Within hybrid DFT (HSE06), K incorporated on the In sublattice in bixbyite In2O3 (S6-symmetric In site, charge -2) is found to have a smallest eigenvalue of the on-site force-constant matrix of K of 3.4 eV/Å², an on-site IFC of K (intermediate axis) of 9.2 eV/Å² and an on-site force constant of K along the stiffest direction of 9.2 eV/Å².